With ωB97X-D3(BJ), we obtain for the gas-phase silylation Ni(acac)2 + SiH4 → Ni(SiH3)(acac) + Hacac (Hacac: acetylacetone (enol), acac: acetylacetonate) a Ni-Si bond length in the first product (bond formed by the reaction) of 2.33 Å, a MBO(Ni–Si) for the new bond in the first product of 0.97, a q_Hirshfeld(Ni) in product 1 of 0.29 e, a d(H–O) of the new bond in the second product of 1.01 Å and a Mayer bond order of the second product's new hydrogen–oxygen bond of 0.86.

Calculations on the gas-phase silylation Ni(CH2CHCH2)Cp + SiH4 → Ni(CH2CHCH2)(SiH3) + CpH with ωB97X-D3(BJ) yield a Ni-Si bond length in the first product (bond formed by the reaction) of 2.24 Å, a MBO(Ni–Si) for the new bond in the first product of 0.82, a q_Hirshfeld(Ni) in product 1 of 0.12 e, a d(H–C) of the new bond in the second product of 1.11 Å and a Mayer bond order of the second product's new hydrogen–carbon bond of 0.92.